Computed values

rev-vdW-DF2 gives PCH3 adsorbed on Cu(111) a shortest bond from adsorbate P to surface Cu of 2.20 Å, a C-H bond length within the adsorbate of 1.10 Å and a C-P bond length within the adsorbate of 1.84 Å.